monoclinic zirconia [P21/c, no. 14], silicon incorporated on the zirconium sublattice neighboring yttrium incorporated on the zirconium sublattice (SiZr–YZr), charge 0, spin 1/2, about C1 symmetry, nucleus: Zr with 7 O at 2.05 to 2.31 Å, 2.12 Å from the atom with the most spin / PBEsol on HSE06 geometries (remark: a lower, rearranged state exists) / CQ(⁹¹Zr) -27.2 MHz / site spin magnetisation (Voronoi-cell integration) -0.010 electrons